Calculated properties

amorphous SiO2 with 4.1 Si-CH3 per nm², O atom (in C5H2F6O2; bonded to C, and to Si of the surface; accepting an H bond from O) of reacted hexafluoroacetylacetone (enol) (turned into C6H5F6O2 (with CH3 from the slab, on Si)), coverage 0.69 per nm² by r2SCAN ΔSCF on r2SCAN+rVV10 geometries (remark: its lab check passed, but had no case like this; one small patch, and a learned potential made the glass; other products may be lower) -> EB(O 1s) (adsorbate-free surface E_vac = 0, calibrated to one experimental line) 537.77 eV, binding energy offset of the oxygen 1s photoemission peak from the substrate's own peak 0.43 eV, O 1s XPS shift due to initial-state effects, measured from the substrate's own peak 0.65 eV, final-state relaxation term in BE(O 1s) − BE(substrate O 1s) -0.22 eV